DFT results

compound  space group  case  functional  result
TiAlN2  I41/amd  Ar trapped at a vacancy of Ti, Ar next to 6 N and 7 Ti and 5 Al, one Al atom moved from its own site to a site of Ti  DFT-r2SCAN  smallest ħω of the three localized Ar modes in a rigid host lattice 38 meV; Ar vibrational energy ħω (middle of three modes, frozen host lattice) 39 meV; highest vibrational mode energy ħω of Ar (host atoms fixed) 43 meV
dititanium nitride  P42/mnm, #136  Ar diffusing interstitially, at the highest saddle for diffusion along [001], Ar next to 8 Ti and 4 N  DFT-r2SCAN  lower vibrational energy ħω of Ar perpendicular to the migration path (host atoms fixed) 44 meV; energy ħω of the higher of the two Ar modes transverse to the diffusion path (frozen lattice) 44 meV
tungsten monocarbide  P-6m2, #187  Ar diffusing interstitially, at rest Ar takes a site of C and pushes that atom out, at the highest saddle for diffusion in three dimensions, Ar next to 5 W and 4 C, host C displaced off the lattice sites  DFT-r2SCAN  lower vibrational energy ħω of Ar perpendicular to the migration path (host atoms fixed) 56 meV; energy ħω of the higher of the two Ar modes transverse to the diffusion path (frozen lattice) 74 meV